DFT results

Task: estimate the RPBE//r²SCAN+rVV10 result for F-covered W(110) at a coverage of 7.1 F atoms/nm², starting from the clean surface (0.85 nm² cell) (remark: r2SCAN+rVV10 missed its lab check on level shifts).
Answer: φ 4.94 eV and Δφ vs. the unmodified surface 0.30 eV

Task: estimate the rev-vdW-DF2 result for CN(ads) on CoSi(100), mixed Co–Si termination (1.17 nm² cell).
Answer: Φ(θ = 0.9 nm⁻²) 5.15 eV, Δq_Bader per adsorbate (mean, negative for electron gain) at 0.9 nm⁻² -0.96 e, Φ(θ = 5.1 nm⁻²) 6.33 eV, Δq_Bader per adsorbate (mean, negative for electron gain) at 5.1 nm⁻² -0.93 e, Φ(θ = 6.8 nm⁻²) 6.33 eV and Δq_Bader per adsorbate (mean, negative for electron gain) at 6.8 nm⁻² -0.94 e

Task: estimate the r²SCAN+rVV10 result for pseudomorphic Co/Mo(100) (1 monolayer) (remark: the slab's magnetism may be an artefact).
Answer: work function (WF) 4.62 eV, shortest distance between the first layer and substrate Mo atoms 2.54 Å, average Bader charge of the first-layer atoms -0.26 e, surface-layer spin moment per atom, magnitude, from Hirshfeld analysis 1.86 μB and Ed − EF of the surface layer -1.44 eV

Task: estimate the r²SCAN+rVV10 result for one Pb atom on a free-standing graphene membrane with an O-substituted one-ring nanopore (6 C atoms missing, 6 rim atoms replaced by O) (where it lands, in a periodic sheet of 66 atoms).
Answer: WF, atom side 3.25 eV